DFT results

Formula	Space group	Case	Functional	Remark	Result
GeSi₇	No. 38	P = 1.5 GPa	PBEsol	-	calculated energy band gap 0.34 eV
NbIr3	Pm-3m	-	CHGNet 0.3.0 (machine-learned potential)	-	polycrystalline longitudinal elastic wave velocity v_l 4.172 km/s; transverse sound velocity v_t of the polycrystalline aggregate 1.523 km/s; Debye temperature from elastic constants 207.8 K
SnSiO4	Cmmm	+1.8% shear strain between [100] and [001]	r²SCAN+D3(BJ)	doubtful: it includes the strain energy of another functional's geometry	strain energy E_s 2.010 meV atom⁻¹
In7P4As3	R3m	-	PBE	-	formation energy per atom -0.23 eV/atom